Computed values

* Si(100)-(2×1), with one H on each dimer atom, then modified (H replaced by Cl: 6.8 per nm²), recoil ejection of Cl from the surface, kick along the outward normal to the Cl atom, which has 1 Cl-Si bond to the surface and is outermost, 1.18 nm² cell at 0 K: r²SCAN molecular dynamics (remark: not checked against measurements) outward kinetic energy left to the Cl once it has escaped (estimated after a recoil of 5.111 eV) 0.16 eV, outward kinetic energy left to the Cl once it has escaped (estimated after a recoil of 5.991 eV) 1.25 eV